Calculated properties

r2SCAN+rVV10 run on Ca4N2S (Cmcm) finished: density ρ = 2.80 g/cm^3, ΔE vs. competing phases = 12 meV/atom, E_coh = 4.49 eV/atom